Computed values

Within rev-vdW-DF2, SiOS (Pnma) is found to have a density of 2.33 g/cm³ and an energy above competing phases of 40 meV/atom.
Ba3O2(O2) (P63mc) was studied in r2SCAN meta-GGA, where its density equals 4.80 g/cm³ and its cohesive energy equals 4.89 eV/atom.
KGe3P3 (C2/m) was studied in r2SCAN+rVV10, where its density equals 3.50 g/cm³, its energy above competing phases equals 27 meV/atom and its cohesive energy equals 3.62 eV/atom.
Ruddlesden-Popper Sr2SnO4 (I4/mmm) was studied in r2SCAN meta-GGA, where its density equals 5.72 g/cm³, its energy above competing phases equals 6 meV/atom and its cohesive energy equals 5.24 eV/atom.
CaTi4O8 (P-1) was studied in r2SCAN+U+rVV10, where its density equals 3.50 g/cm³ and its energy above competing phases equals 91 meV/atom.
Y2AcSeS3 (Cmcm) was studied in r2SCAN meta-GGA, where its density equals 5.39 g/cm³, its energy above competing phases equals 14 meV/atom, its cohesive energy equals 5.70 eV/atom and its states at Fermi level equals 0.26 per eV per atom.
When Tl2S (R-3) is measured, the cohesive energy is 2.52 eV per atom (heats of formation). When Tl2S (hexagonal, R-3) is measured, the density is 8 g/cm³. Within r2SCAN+rVV10, Tl2S (P-3m1) is found to have a density of 8.13 g/cm³, a cohesive energy of 3.00 eV/atom and a states at Fermi level of 0.064 per eV per atom.
Within r2SCAN+rVV10, AgZnBeAlTe4 (I-4) is found to have a density of 5.41 g/cm³, an energy above competing phases of 20 meV/atom and a cohesive energy of 3.24 eV/atom.
Ni8Ag5ZnIn16 (P3m1) was studied in r2SCAN meta-GGA, where its density equals 8.67 g/cm³, its energy above competing phases equals 23 meV/atom, its cohesive energy equals 3.20 eV/atom and its states at Fermi level equals 0.28 per eV per atom.
Within r2SCAN meta-GGA, half-Heusler MnIrSn is found to have a density of 10.52 g/cm³, an energy above competing phases of 24 meV/atom, a cohesive energy of 4.87 eV/atom and a states at Fermi level of 0.42 per eV per atom.
Within r2SCAN meta-GGA, In2Ti2Mo2N3 (R-3m) is found to have a density of 7.77 g/cm³, an energy above competing phases of 115 meV/atom, a cohesive energy of 5.31 eV/atom and a states at Fermi level of 0.37 per eV per atom.
Mg14ZnSn (P-6m2) was studied in r2SCAN meta-GGA, where its density equals 2.49 g/cm³, its energy above competing phases equals 47 meV/atom, its cohesive energy equals 1.81 eV/atom and its states at Fermi level equals 0.38 per eV per atom.
In2Ga3AlAs6 (P1) was studied in r2SCAN+rVV10, where its density equals 5.22 g/cm³, its energy above competing phases equals 14 meV/atom and its cohesive energy equals 3.47 eV/atom.
Within r2SCAN+rVV10, LiTlMg2Zn4S8 (P-42m) is found to have a density of 3.85 g/cm³, an energy above competing phases of 26 meV/atom and a cohesive energy of 3.51 eV/atom.
Within r2SCAN meta-GGA, Ce3(PO4)4 (P3221) is found to have a density of 3.62 g/cm³, an energy above competing phases of 38 meV/atom and a cohesive energy of 5.98 eV/atom.
InAsSe3 (R3m) was studied in r2SCAN+rVV10, where its density equals 5.85 g/cm³ and its cohesive energy equals 3.14 eV/atom.
ordered GaSb0.25As0.75 (P-43m) was studied in r2SCAN+rVV10, where its density equals 5.42 g/cm³, its energy above competing phases equals 29 meV/atom and its cohesive energy equals 3.37 eV/atom.
Within r2SCAN meta-GGA, VW4Ge3 (I4/mcm) is found to have a density of 14.16 g/cm³, an energy above competing phases of 145 meV/atom, a cohesive energy of 5.96 eV/atom and a states at Fermi level of 0.41 per eV per atom.
Within r2SCAN+rVV10, pyrite-type ZnSe2 is found to have a density of 6.01 g/cm³, an energy above competing phases of 107 meV/atom and a cohesive energy of 2.81 eV/atom.
Within r2SCAN meta-GGA, Co2Ga3 (P-3m1) is found to have a density of 8.06 g/cm³, an energy above competing phases of 33 meV/atom, a cohesive energy of 3.76 eV/atom and a states at Fermi level of 0.62 per eV per atom.
ordered GeTe0.2Se0.8 (Cm) was studied in r2SCAN meta-GGA, where its density equals 5.40 g/cm³ and its cohesive energy equals 3.31 eV/atom.
Within r2SCAN+rVV10, AgCSO3F3 (R-3) is found to have a density of 3.43 g/cm³, an energy above competing phases of 127 meV/atom and a cohesive energy of 4.15 eV/atom.
Y2Sc2O4(OH)2Se (Cmmm) was studied in vdW-DF-cx, where its density equals 3.97 g/cm³ and its energy above competing phases equals 129 meV/atom.
HgCd2ZnO4 (P3m1) was studied in r2SCAN meta-GGA, where its density equals 8.03 g/cm³, its energy above competing phases equals 84 meV/atom and its cohesive energy equals 3.00 eV/atom.
La6Pd3ZnSn2 (Amm2) was studied in r2SCAN meta-GGA, where its density equals 7.07 g/cm³, its energy above competing phases equals 102 meV/atom, its cohesive energy equals 4.39 eV/atom and its states at Fermi level equals 0.79 per eV per atom.
Y2Zr3N6 (C2/m) was studied in r2SCAN meta-GGA, where its density equals 5.72 g/cm³, its energy above competing phases equals 62 meV/atom and its cohesive energy equals 6.74 eV/atom.
Within r2SCAN+rVV10, BiScSnO6 (P2/c) is found to have a density of 7.05 g/cm³ and a cohesive energy of 5.11 eV/atom.
CdZn2Be2S5 (P21) was studied in r2SCAN+rVV10, where its density equals 3.87 g/cm³, its energy above competing phases equals 24 meV/atom and its cohesive energy equals 3.79 eV/atom.
Within r2SCAN+rVV10, Cs2C14Te3 (P-1) is found to have a density of 3.48 g/cm³, an energy above competing phases of 54 meV/atom, a cohesive energy of 6.35 eV/atom and a states at Fermi level of 0.13 per eV per atom.
When LaNiO3 (rhombohedral, R-3c) is measured, the density is 7.219 g/cm³. LaNiO3 (P-62c) was studied in r2SCAN meta-GGA, where its density equals 7.11 g/cm³, its energy above competing phases equals 50 meV/atom, its cohesive energy equals 5.86 eV/atom and its states at Fermi level equals 0.06 per eV per atom.
HfTi5CN5 (P3m1) (no spin) was studied in r2SCAN meta-GGA, where its density equals 6.94 g/cm³, its cohesive energy equals 6.89 eV/atom and its states at Fermi level equals 0.364 per eV per atom.
Within r2SCAN+U, CaVSi2O6 (C2/c) is found to have a density of 3.57 g/cm³ and an energy above competing phases of -10 meV/atom.